Calculated properties

formula & symmetry & case & method & result \\
\hline
orthorhombic Ti2CN & Pmm2, orthorhombic & under uniaxial strain of -0.8% in the [010] direction & r2SCAN & density of states within about 0.2 eV of the Fermi level 0.639 states/eV per atom; mean Fermi velocity 2.542 10⁵ m/s; energy relative to the unstrained cell 0.821 meV/atom; uniaxial stress, positive in tension -3.439 GPa \\
Sb2S3 & R-3m & - & LDA & lowest optical phonon at the zone centre (negative if imaginary) 63.45 cm⁻¹ \\